Simulation summary

Task: estimate the HSE06 on r²SCAN geometries result for an O atom (bonded to 2 In and 2 Zn; 3.81 Å from the defect) at interstitial H (charge -1; as H on metal; nearest metals Zn at 1.6 Å, In at 1.9 Å, Zn at 2.1 Å, Zn at 2.6 Å and Zn at 3.2 Å) in amorphous indium zinc oxide with an atomic In:Zn ratio of 1:2 (remark: such values missed their lab check; a learned potential made the glass; usually not the lowest form at this charge).
Answer: ¹⁷O NMR quadrupolar coupling parameter C_Q -2.52 MHz

Task: estimate the r²SCAN with a full core hole result for an O atom (neighbours In at 2.08 Å (which has 5 O), Zn at 2.17 Å (4 O), In at 2.17 Å (5 O), In at 2.23 Å (6 O); 2.51 Å from the defect) at an O vacancy (charge 0; the missing O was bonded to 1 In, 1 Ga and 2 Zn; nearest metals Ga at 1.5 Å, Zn at 1.7 Å, Zn at 2.1 Å, In at 2.4 Å and Zn at 3.4 Å) in amorphous In-Ga-Zn oxide (In:Ga:Zn = 4:2:3) (remark: such values missed their lab check; a learned potential made the glass).
Answer: O K-edge onset energy relative to that of the same atom in the defect-free cell -0.32 eV and O K-edge XAS centroid shift vs. the same atom in the defect-free structure -0.12 eV

Task: estimate the ωB97M-V//ωB97X-D3(BJ) result for gaseous CrCp(CO)2(NO)⁺ (cation of: dicarbonyl(cyclopentadienyl)(nitrosyl)chromium) (remark: spin-contaminated).
Answer: spin degeneracy of the electronic ground state 2

Q: What does HSE06 at r²SCAN's lattice give for a vacancy–hydrogen defect pair (Vac_B–H_i) in BN (No. 216) (charge -1, C1 but nearly C3v symmetry, local vibrational mode: the highest of 2, mainly a stretch of N-H)?
A: The harmonic vibrational frequency is 3054 cm⁻¹.

Q: What does BEEF-vdW on rescaled rev-vdW-DF2 geometries give for substitutional Sb at the Si site 1.6 Å below the Ni/Si-terminated NiSi(010) surface (unit cell with b < a < c) (remark: the same calculation in rev-vdW-DF2 missed its lab check on pure metals; metastable, as a structure with a displaced host atom lies lower)?
A: The energy change on replacing one silicon atom with antimony drawn from gaseous SbH3 less 3/2 H2, the removed atom going to solid silicon is 0.06 eV and the solute segregation energy (zero at the corresponding site 5.0 Å deep, negative where this site is more stable) is -0.14 eV.

Q: What does RPBE//rev-vdW-DF2 give for the reaction Ni(CH2CHCH2)(Cp)* → Ni(CH2CHCH)(Cp)* + H* on Ni-terminated δ-Ni2Si(100) (axes b < a < c) precovered with 4.8 I per nm² (1.05 nm² cell) (remark: the barrier may be too high, as the path starts above the reactants' lowest state; the layer rearranges into a higher form than its reference, and a lower one may exist; it binds differently on the clean surface)?
A: The ETS(covered) − ETS(clean), both relative to the gas phase is 3.37 eV.

Q: What does TASK on r²SCAN geometries give for MgZnO2 (Pmc21) with Si on 6.25% of the Zn sites (1.3×10²¹ cm⁻³) (ordered alloy, periodic array of neutral dopants, at the undoped r2SCAN lattice, no spin-orbit coupling) (remark: not checked against measurements)?
A: The height of the Fermi level above the conduction band bottom in the undoped crystal with the same free-electron density and a uniform neutralising background is 1.512 eV.

Q: What does transition-state theory on RPBE//r²SCAN+rVV10 give for the etch step Cl2(g) → Cl (on its neighbour Ge) + Cl (on the site's own Ge), with the surface's Ge-Ge (the named bond) parted (the first reaction of Cl2 near the Ge-Ge chain bond of (*Ge)(*GeF)GeF2; once the site has reacted with 1 F2) on Ge(110) with one F on each top Ge atom (cell area 1.36 nm²) (remark: r2SCAN+rVV10 missed its lab check on barriers; another bond may react more easily; this method's largest rise lies between other states)?
A: The log10 of the rate per empty site in s⁻¹ for gas-phase reactant at 1 Torr crossing the barrier at 25 °C is -7.2, the log10 of the rate per empty site in s⁻¹ for gas-phase reactant at 1 Torr crossing the barrier at 250 °C is -3.1 and the log10 of the rate per empty site in s⁻¹ for gas-phase reactant at 1 Torr crossing the barrier at 600 °C is -0.8.

Q: What does DFT (LDA) give for HfO2:Sr,Mo (3.12 and 3.12 cat%, respectively) in the monoclinic P21/c phase (fully relaxed, single Hf30SrMoO64 SQS) (remark: not checked against measurements)?
A: The tr(ε∞)/3 is 5.15.

Task: estimate the DFT-r2SCAN result for silicon diffusion by exchange with a vacancy in ScAl (No. 221) (initial Si substitution on the Sc sublattice with an Sc vacancy, most stable pair places Si on an Al site, chemical-potential bounds set by the pure elements or zero vacancy formation energy, no other compounds considered) (remark: this method missed its lab check; the whole cell distorts, so it may depend on the cell's size; may not be converged with the cell's size; diffusion in real samples may be far faster).
Answer: activation energy for diffusion including vacancy formation in the scandium-rich limit 2.14 eV and activation energy for diffusion including vacancy formation in the aluminum-rich limit 1.16 eV

Q: What does DFT-r2SCAN give for a germanium–nitrogen defect pair (Ge_Ga–N_i) in GaN (spin state with total moment 1 μB for defect charge +1 and 0 μB for defect charge 0) (remark: such values missed their lab check)?
A: The energy released on relaxing charge state +1 from the equilibrium geometry of charge state 0 to its own is 0.74 eV, the Huang–Rhys factor S for relaxation in charge state +1 from the geometry of charge state 0 is 19, the effective phonon frequency ħΩ for charge state +1 in the +1/0 configuration coordinate diagram is 34 meV, the energy released on relaxing charge state 0 from the equilibrium geometry of charge state +1 to its own is 0.74 eV, the Huang–Rhys factor S for relaxation in charge state 0 from the geometry of charge state +1 is 20 and the effective phonon frequency ħΩ for charge state 0 in the +1/0 configuration coordinate diagram is 32 meV.

Q: What does rev-vdW-DF2 give for the reaction Al(CH3CH(CH2)CH3)(CH2CHCH2)* → Al(CH3CH(CH2)CH3)* + CH2CHCH2* on Al-terminated NiAl(100) (remark: this method puts whole depositions too far uphill)?
A: The ΔE of reaction with adsorbates at infinite separation is -0.78 eV.

Q: What does HSE06 on r²SCAN geometries give for an O atom (bonded to 4 In; to 3 In without the defect; 2.81 Å from the defect) at two interstitial H from a split H2 (charge 0; as one H on metal and a hydroxyl; the metals nearest to either H are In at 1.7 Å, In at 2.7 Å, In at 2.8 Å, In at 2.9 Å and In at 3.2 Å) in amorphous In2O3 (remark: such values missed their lab check; a learned potential made the glass; includes a lasting rearrangement of the glass; the sign means little, as η is near 1)?
A: The ¹⁷O NMR quadrupolar coupling parameter C_Q is 3.16 MHz.

Q: What does RPBE give for Ca diffusion along the Σ5(210)[001] STGB in fcc Rh (remark: the same calculation in r2SCAN missed its lab check; may depend on the cell's width)?
A: The activation energy difference relative to bulk diffusion, along the easiest direction is -0.27 eV and the minimum Qgb plus segregation energy, relative to lattice diffusion is -2.19 eV.

Q: What does DFT-r2SCAN give for a rhodium-for-titanium substitution (Rh_Ti) in rutile TiO2 (spin state with total moment 3 μB for defect charge +2 and 2 μB for defect charge +1) (remark: depends on the cell's size; such barriers missed their lab check, and real ones can be far lower)?
A: The classical electron capture barrier at charge +2 from the configuration coordinate diagram is 0.90 eV.

Task: estimate the DFT-r2SCAN result for an unsupported (100) film with a thickness of 3.15 nm, made of PtAl2 (No. 225) (thickness 21 atomic layers, two Al-terminated surfaces, T = 300 K, I ∥ [011]) (remark: not checked against measurements).
Answer: width-normalized ballistic conductance 30.8 G₀/nm, area-normalized ballistic conductance 0.759 ×10¹⁵ S/m², specific ballistic conductance (G/A) divided by its bulk value 0.853 and bulk-normalized conductivity (CRTA, same τ as bulk) 0.773